Calculated properties

Formula, Space group, Method, Remark, Energy of mixing from W3VS8 and Mo3VS8 in the Pmm2 structure [meV/atom]
Mo2WVS8, No. 25, DFT-LDA, doubtful: it includes the strain energy of another functional's geometry, -0.454